{"compound": "orthorhombic NbBiSr2O6", "space_group": "Amm2, #38", "method": "r2SCAN", "electron effective mass [electron masses]": 0.84}
{"compound": "orthorhombic GaCuSeTe", "space_group": "I2_12_12_1, #24", "system": "+3% biaxial strain parallel to (001)", "method": "LDA", "lowest optical phonon at the zone centre (negative if imaginary) [cm⁻¹]": 59.11}